Calculated properties

r²SCAN+rVV10 gives an N atom (bonded to 2 H and C, and to Si of the surface) of intact adsorbed aniline on clean hexagonal 4H-SiC(11-20) (coverage = 0.93/nm2) a shortest N–H bond of 1.02 Å, a longest N–H bond of 1.04 Å, a bond length d(N-C) of 1.55 Å, a length of the N-Si bond to the substrate of 1.98 Å and a z − z(top heavy atom of the adsorbate-free surface) of 1.3 Å.